bare, unpassivated (001) surface of the monoclinic polymorph of HfO2, C atom (bonded to 2 H, C and Al; one of 2 alike) of intact adsorbed AlEt3, coverage 0.95 per nm²; PBEsol ΔSCF on r2SCAN+rVV10 geometries (remark: not checked against measurements; the surface is metastable, as it has a lower form; at best metastable, as a reacted form is lower); C 1s BE shift from C bound to 2 H, C and Al in gas-phase TEAl: -0.65 eV
bare Ru(0001), C atom (bonded to N and 3 C; C-N 1.47 Å, C-C 1.53 Å) of intact adsorbed Mo(NtBu)2(NMe2)2, coverage 0.63 per nm²; RPBE ΔSCF on r2SCAN+rVV10 geometries (remark: not checked against measurements; partly dissociated, with a bond stretched by over 18%); core-level C 1s binding-energy shift (relative to C bonded to N and 3 C in gaseous Mo(NtBu)2(NMe2)2, after adding the adsorbate-free surface's work function): -0.06 eV
SiO2 (amorphous, 4.1 surface OH per nm²), C atom (in C12H14Hf; bonded to 3 H and C; one of 2 alike) of the adsorbed product of the step O-H* + O-Hf(MeCp)2(OMe)* → (O)2Hf(MeCp)2* + MeOH (earlier: Hf(MeCp)2Me(OMe) binds at O-H and loses Me as CH4), coverage 0.69 per nm²; PBEsol ΔSCF on r2SCAN+rVV10 geometries (remark: not checked against measurements; one small patch, and a learned potential made the glass; the surface is metastable, as it has a lower form; the product may have lower forms); core-level C 1s binding-energy shift (relative to C bonded to 3 H and C in gaseous Hf(MeCp)2Me(OMe)): 0.10 eV
adsorbate-free Mo(110), C atom (in C8H20N2Si; bonded to 3 H and C; 3.1 Å above the adsorbate-free surface's top heavy atom; one of 2 alike) of reacted SiH2(NEt2)2 (split into C8H21N2Si (on Mo) and H (on Mo)), coverage 0.65 per nm²; PBEsol ΔSCF on r2SCAN+rVV10 geometries (remark: not checked against measurements; other products may be lower); core-level C 1s binding-energy shift (relative to C bonded to 3 H and C in gaseous SiH2(NEt2)2, after adding the adsorbate-free surface's work function): -0.86 eV
clean (010) surface of β-Ga2O3, C atom (bonded to 2 C and O) of intact adsorbed hexafluoroacetylacetone (enol), coverage 0.73 per nm²; r2SCAN ΔSCF on r2SCAN+rVV10 geometries (remark: not checked against measurements; the surface is metastable, as it has a lower form; at best metastable, as a reacted form is lower; a bond of the surface opens); relative C 1s binding energy (zero at C bonded to O and 2 C in Hhfac vapour, 1.31, 1.36 and 1.52 Å from the neighbouring heavy atoms): -1.36 eV; initial-state part of the C 1s shift (relative to C bonded to O and 2 C in gaseous Hhfac, 1.31, 1.36 and 1.52 Å from its heavy neighbours): -0.22 eV; final-state (screening) part of the C 1s shift (relative to C bonded to O and 2 C in gaseous Hhfac, 1.31, 1.36 and 1.52 Å from its heavy neighbours): -1.14 eV
bare Ir(111), C atom (in a molecule with no bond to the surface; bonded to 3 H and C; one of 4 alike) of intact adsorbed SiH3(NiPr2), coverage 0.98 per nm²; r2SCAN ΔSCF on r2SCAN+rVV10 geometries (remark: not checked against measurements; at best metastable, as a reacted form is lower); EB(C 1s) + Φ(adsorbate-free surface) − EB(C 1s, C bonded to 3 H and C in SiH3(NiPr2) gas): -1.24 eV; carbon 1s binding energy shift excluding final-state relaxation (measured from C with 3 H and one C as bonded neighbours in SiH3(NiPr2) vapour, aligned to the vacuum level by adding the adsorbate-free work function): 0.70 eV; final-state term of the C 1s CLS (ref. C bound to 3 H and C in SiH3(NiPr2) gas, adsorbate-free surface WF added): -1.94 eV
clean NiSi(010) (Pnma setting, b the shortest axis), C atom (bonded to 3 C and Ru) of intact adsorbed Ru(EtCp)2, coverage 0.44 per nm²; r2SCAN ΔSCF on r2SCAN+rVV10 geometries (remark: not checked against measurements; the thin slab distorts; the surface is metastable, as it has a lower form; partly dissociated, with a bond stretched by over 18%); core-level C 1s binding-energy shift (relative to C bonded to 3 C and Ru in gaseous Ru(EtCp)2, after adding the adsorbate-free surface's work function): -0.49 eV; initial-state part of the C 1s shift (relative to C bonded to 3 C and Ru in gaseous Ru(EtCp)2, after adding the adsorbate-free surface's work function): 1.57 eV; final-state (screening) part of the C 1s shift (relative to C bonded to 3 C and Ru in gaseous Ru(EtCp)2, after adding the adsorbate-free surface's work function): -2.06 eV
sapphire (Al2O3), Zr-for-Al substitution complexed with a C-for-O substitution, charge -1, atom: C with 3 Al at 1.86 to 1.95 Å and 1 Zr at 1.96 Å, part of the defect; PBEsol ΔSCF on r2SCAN geometries (remark: such values missed their lab check; less sure, as charge may have moved towards the hole); ΔEB(C 1s) relative to C_Al (q = +1): -11.98 eV
adsorbate-free W(110), C atom (in C6H5S; bonded to H and 2 C, and to W of the surface; C-C 1.44 to 1.47 Å, C-surface W 2.20 Å; one of 2 alike) of reacted PhSH (split into C6H5S (on W) and H (on W)), coverage 0.88 per nm²; r2SCAN ΔSCF on r2SCAN+rVV10 geometries (remark: not checked against measurements; other products may be lower); core-level C 1s binding-energy shift (relative to C bonded to H and 2 C in gaseous PhSH, C-C 1.39 Å, the higher in binding energy of 2 such, after adding the adsorbate-free surface's work function): -1.51 eV; initial-state part of the C 1s shift (relative to C bonded to H and 2 C in gaseous PhSH, C-C 1.39 Å, the higher in binding energy of 2 such, after adding the adsorbate-free surface's work function): 1.22 eV; final-state (screening) part of the C 1s shift (relative to C bonded to H and 2 C in gaseous PhSH, C-C 1.39 Å, the higher in binding energy of 2 such, after adding the adsorbate-free surface's work function): -2.73 eV
adsorbate-free Cu(111), C atom (in C4FeO4; bonded to O and Fe, and to Cu of the surface; one of 2 alike) of reacted Fe(CO)5 (split into C4FeO4 (on Cu) and CO (on Cu)), coverage 1.14 per nm²; r2SCAN ΔSCF on r2SCAN+rVV10 geometries (remark: not checked against measurements; other products may be lower); core-level C 1s binding-energy shift (relative to C bonded to O and Fe in gaseous Fe(CO)5, a mean over 5 such atoms, after adding the adsorbate-free surface's work function): -3.30 eV; initial-state part of the C 1s shift (relative to C bonded to O and Fe in gaseous Fe(CO)5, a mean over 5 such atoms, after adding the adsorbate-free surface's work function): -0.27 eV; final-state (screening) part of the C 1s shift (relative to C bonded to O and Fe in gaseous Fe(CO)5, a mean over 5 such atoms, after adding the adsorbate-free surface's work function): -3.03 eV
pristine AlN (10-10) facet, C atom (bonded to H and 2 C; 3.0 Å above the adsorbate-free surface's top heavy atom) of adsorbed Pt(MeCp)Me3 (with a ligand detached from its metal), coverage 1.08 per nm²; r2SCAN ΔSCF on r2SCAN+rVV10 geometries (remark: not checked against measurements; partly dissociated, with a bond stretched by over 18%); core-level C 1s binding-energy shift (relative to C bonded to H, 2 C and Pt in gaseous Pt(MeCp)Me3, 1.41, 1.43 and 2.33 Å from its heavy neighbours): -1.04 eV; initial-state part of the C 1s shift (relative to C bonded to H, 2 C and Pt in gaseous Pt(MeCp)Me3, 1.41, 1.43 and 2.33 Å from its heavy neighbours): 0.20 eV; final-state (screening) part of the C 1s shift (relative to C bonded to H, 2 C and Pt in gaseous Pt(MeCp)Me3, 1.41, 1.43 and 2.33 Å from its heavy neighbours): -1.24 eV
β-Si3N4(0001) with 6.0 NH2 and 6.0 NH per nm², C atom (in a molecule with no bond to the surface; bonded to 2 H, N and C; C-N 1.46 Å, C-C 1.53 Å; one of 5 alike) of intact adsorbed Ta(NtBu)(NEt2)3, coverage 0.67 per nm²; HSE06 ΔSCF on r2SCAN+rVV10 geometries (remark: not checked against measurements); core-level C 1s binding-energy shift (relative to C bonded to 2 H, N and C in gaseous Ta(NtBu)(NEt2)3, a mean over 6 such atoms): -0.57 eV
nitrided SiO2 layer on the basal faces of 4H-SiC, C atom (bonded to 2 H at 1.09 to 1.10 Å and 2 Si at 1.91 to 1.97 Å; bonded to the added H; 1.3 Å into the amorphous SiO2 from the interface at the Si face (0001) of 4H-SiC) at interstitial H (charge -1; 1.5 Å into the amorphous SiO2 from the interface at the Si face (0001) of 4H-SiC) in a stack; HSE06 ΔSCF (remark: atoms' shifts narrowly missed their lab check; one small model of the interface; includes a wider rearrangement of the stack; atoms move off their sites; includes this model's interface dipole); C 1s XPS chemical shift from the mean binding energy in the defect-free 4H-SiC interior: -0.22 eV
pristine RuAl (110) facet, C atom (bonded to H and 2 C, and to Al and Ru of the surface; one of 2 alike) of intact adsorbed RuCp2, coverage 1.00 per nm²; PBEsol ΔSCF on r2SCAN+rVV10 geometries (remark: not checked against measurements; partly dissociated, with a bond stretched by over 18%; at best metastable, as a reacted form is lower); vacuum-referenced C 1s binding-energy shift (work function of the adsorbate-free surface added) vs. C bonded to H, 2 C and Ru in gas-phase bis(cyclopentadienyl)ruthenium: -0.87 eV
hydroxylated monoclinic ZrO2(001), with 7.5 bridging OH per nm², C atom (in C6H17HfN2O; bonded to 3 H and C; one of 2 alike) of the adsorbed product of the step O-Hf(NEtMe)3* + H2O → O-Hf(NEtMe)2(OH)* + HNEtMe (earlier: Hf(NEtMe)4 binds at O-H and loses NEtMe as HNEtMe), coverage 0.93 per nm²; r2SCAN ΔSCF on r2SCAN+rVV10 geometries (remark: not checked against measurements; the product may have lower forms); C 1s binding energy shift relative to C bonded to 3 H and one C in gas-phase Hf(NEtMe)4: -0.65 eV; initial-state term of the C 1s core-level shift versus C with 3 H and C neighbours in Hf(NEtMe)4 vapour: 0.34 eV; final-state relaxation contribution to the C 1s BE shift with respect to the C atom bonded to 3 H and C in the gas-phase tetrakis(ethylmethylamido)hafnium molecule: -0.99 eV
pristine InP (110) facet, C atom (bonded to 3 H and N; one of 4 alike) of intact adsorbed SiMe2(NMe2)2, coverage 0.68 per nm²; r2SCAN ΔSCF on r2SCAN+rVV10 geometries (remark: not checked against measurements); C 1s CLS (ref.: C bonded to 3 H and 1 N in BDMADMS gas): -0.14 eV; initial-state contribution to ΔEB(C 1s), referenced to the C site with one N and 3 H neighbors in Si(CH3)2[N(CH3)2]2(g): 0.99 eV; C 1s ΔEB, final-state part (ref. C bonded to 3 H and 1 N in SiMe2(NMe2)2 gas): -1.13 eV
bare Ge(100) slab with p(2×2) dimer buckling, C atom (bonded to O and Co; one of 5 alike) of intact adsorbed dicobalt hexacarbonyl tert-butylacetylene, coverage 0.78 per nm²; r2SCAN ΔSCF on r2SCAN+rVV10 geometries (remark: not checked against measurements; partly dissociated, with a bond stretched by over 18%; less sure, as electrons probably drifted into a level that the hole pulls down); core-level C 1s binding-energy shift (relative to C bonded to O and Co in gaseous CCTBA, a mean over 6 such atoms): -1.25 eV; final-state (screening) part of the C 1s shift (relative to C bonded to O and Co in gaseous CCTBA, a mean over 6 such atoms): -1.52 eV
Si(100)-(2×1) with every dimer capped by one NH2 and one H, the NH2 groups aligned on one side of the row, C atom (in C2H4; bonded to 2 H and C, and to Si of the surface; one of 2 alike) of reacted C2H4 (inserted into a surface Si-Si bond), coverage 0.85 per nm²; PBEsol ΔSCF on r2SCAN+rVV10 geometries (remark: not checked against measurements; other products may be lower); BE(C 1s) − BE(C 1s, C bonded to 2 H and C in C2H4 gas): -2.53 eV
pristine TiN (100) facet, C atom (bonded to 3 H and N; one of 8 alike) of intact adsorbed Hf(NMe2)4, coverage 0.86 per nm²; RPBE ΔSCF on r2SCAN+rVV10 geometries (remark: not checked against measurements; the hole is probably overscreened in this small cell); core-level C 1s binding-energy shift (relative to C bonded to 3 H and N in gaseous Hf(NMe2)4, a mean over 8 such atoms, after adding the adsorbate-free surface's work function): -1.67 eV
hydroxylated wurtzite ZnO(10-10) bearing terminal OH, bridging OH and H2O at 3.0, 3.0 and 3.0 per nm² respectively, C atom (in C5HF6O2; bonded to 3 F and C; one of 2 alike) of reacted hexafluoroacetylacetone (enol) (split into C5HF6O2 (on Zn) and H (on O)), coverage 0.75 per nm²; r2SCAN ΔSCF on r2SCAN+rVV10 geometries (remark: not checked against measurements; other products may be lower); C 1s binding energy shift referenced to gas-phase 1,1,1,5,5,5-hexafluoro-2,4-pentanedione (C bonded to 3 F and C), mean over 2 such atoms: -1.64 eV; initial-state part of the C 1s shift (relative to C bonded to 3 F and C in gaseous Hhfac, a mean over 2 such atoms): -0.53 eV; final-state (screening) part of the C 1s shift (relative to C bonded to 3 F and C in gaseous Hhfac, a mean over 2 such atoms): -1.11 eV
pristine GaAs (110) facet, C atom (bonded to H and 2 C; one of 2 alike) of intact adsorbed MgCp2, coverage 0.74 per nm²; PBEsol ΔSCF on r2SCAN+rVV10 geometries (remark: not checked against measurements; partly dissociated, with a bond stretched by over 18%); C 1s binding energy shift relative to C bonded to H, 2 C and Mg in gas-phase MgCp2: -1.25 eV
bare (001) surface of C54-TiSi2, C atom (bonded to 3 H and C; one of 4 alike) of intact adsorbed Si(OEt)4, coverage 0.64 per nm²; RPBE ΔSCF on r2SCAN+rVV10 geometries (remark: not checked against measurements; the thin slab distorts; the surface is metastable, as it has a lower form); core-level C 1s binding-energy shift (relative to C bonded to 3 H and C in gaseous Si(OEt)4, after adding the adsorbate-free surface's work function): -1.53 eV
pristine NiAl (110) facet, C atom (bonded to H and 2 C; one of 4 alike) of intact adsorbed benzotriazole, coverage 1.08 per nm²; PBEsol ΔSCF on r2SCAN+rVV10 geometries (remark: not checked against measurements); core-level C 1s binding-energy shift (relative to C bonded to H and 2 C in gaseous benzotriazole, a mean over 4 such atoms, after adding the adsorbate-free surface's work function): -1.32 eV
bare GaN(10-10), C atom (bonded to H, N and 2 C; one of 2 alike) of intact adsorbed SiH3(NiPr2), coverage 1.01 per nm²; HSE06 ΔSCF on r2SCAN+rVV10 geometries (remark: not checked against measurements; at best metastable, as a reacted form is lower); core-level C 1s binding-energy shift (relative to C bonded to H, N and 2 C in gaseous SiH3(NiPr2)): -0.03 eV